According to r²SCAN, TiAu2Al in P4/mmm, #123 has a magnetization M of 0.27 Bohr magnetons per atom.